| compound | symmetry | functional | remark | ΔE_mix vs. Pa-3 SiN2 and Pa-3 SiAs2 [meV atom⁻¹] |
|---|---|---|---|---|
| Si4As7N | R3 | rev-vdW-DF2 | doubtful: it includes the strain energy of another functional's geometry | 156.5 |